Computed values

- single HCl molecule on a free-standing h-BN monolayer with a pore formed by removing one six-membered ring and passivating each of the 6 edge atoms with one H: RPBE-D3(0) on r2SCAN+rVV10 geometries (remark: r2SCAN+rVV10 missed its lab check on the few such cases measured; partly strain, at r2SCAN+rVV10's lattice constant) energy relative to the free gas (at the transition state for passing through) 1.61 eV, barrier to pass through the sheet from its physisorption well 1.89 eV
- one H2 molecule on free-standing graphene with a 21.8° tilt boundary of pentagons and heptagons: RPBE-D3(0) on r2SCAN+rVV10 geometries (remark: r2SCAN+rVV10 missed its lab check on the few such cases measured; partly strain, at r2SCAN+rVV10's lattice constant) energy relative to the free gas (at the transition state for passing through) 7.32 eV, barrier to pass through the sheet from its physisorption well 7.39 eV